| Crystal | Symmetry | Functional | Remark | Highest optical phonon frequency at Γ [cm⁻¹] |
|---|---|---|---|---|
| TaPt3 | Pm-3m | PET-OMat-S (machine-learned potential) | without LO-TO splitting | 158 |